Simulation summary

Mn on the W site in scheelite-type barium tungsten oxide (1 out of 4) was studied in DD-RSH-CAM, where its theoretical E$_{LUMO}$ − E$_{HOMO}$ equals 3.090 eV, its total magnetic moment per cell equals 1 Bohr magnetons and its maximum site-projected spin moment equals 2.054 Bohr magnetons. Sb substituting for P in HgAsP (R3m) (1 in 16) was studied in DFT-HSE06, where its theoretical E$_{LUMO}$ − E$_{HOMO}$ equals 0.128 eV. A neutral O vacancy defect in SrHfO$_{3}$ (strontium hafnium oxide) (R$\bar{3}$) (cell size N$_{atoms}$ = 30) was studied in evGW0@r2SCAN, where its theoretical E$_{LUMO}$ − E$_{HOMO}$ equals 3.133 eV. Within HSE03, Ti substituting for Lu in Lu2Sn2O7 (Fd-3m) (1 in 8) is found to have a theoretical E$_{LUMO}$ − E$_{HOMO}$ of 2.183 eV, a total magnetic moment per cell of 1 Bohr magnetons and a maximum site-projected spin moment of 0.783 Bohr magnetons. Within DFT-PBEsol, Bi$_{2}$Sb$_{2}$Te$_{3}$ (R$\bar{3}$m) is found to have a theoretical E$_{LUMO}$ − E$_{HOMO}$ of 0.000 eV. A neutral I-on-Hg antisite in KHgC$_{2}$N$_{2}$I (Cmcm) (cell size N$_{atoms}$ = 28) was studied in DFT (LDA), where its theoretical E$_{LUMO}$ − E$_{HOMO}$ equals 0.000 eV. Vanadium on the Pt site in ZrPtS$_{3}$Te (P3m1) (1 out of 4) was studied in DFT-HSE06, where its theoretical E$_{LUMO}$ − E$_{HOMO}$ equals 0.000 eV, its total magnetic moment per cell equals 1 Bohr magnetons and its maximum site-projected spin moment equals 1.738 Bohr magnetons. Nb$_{4}$AsP$_{3}$ (Pc) was studied in DFT-HSE06 (remark: doubtful), where its theoretical E$_{LUMO}$ − E$_{HOMO}$ equals 0.289 eV. Within DFT-PBEsol, Zr on the Bi site in Ca$_{2}$BiAsO$_{6}$ (Cmc2$_{1}$) (1 out of 4) is found to have a theoretical E$_{LUMO}$ − E$_{HOMO}$ of 0.574 eV. Within RS-DDH, a neutral I vacancy defect in H$_{6}$CdI$_{2}$C$_{2}$N$_{2}$O$_{2}$ (P$\bar{1}$) (cell size N$_{atoms}$ = 30) is found to have a theoretical E$_{LUMO}$ − E$_{HOMO}$ of 2.070 eV, a total magnetic moment per cell of 1 Bohr magnetons and a maximum site-projected spin moment of 0.312 Bohr magnetons. Within DFT (LDA), In2TeSe (P3m1) is found to have a theoretical E$_{LUMO}$ − E$_{HOMO}$ of 0.044 eV. Within CAM-B3LYP, a neutral Se vacancy (7-fold site) in Na6CoSe4 (P63mc) (44-atom cell) is found to have a theoretical E$_{LUMO}$ − E$_{HOMO}$ of 2.085 eV and a maximum site-projected spin moment of 2.556 Bohr magnetons.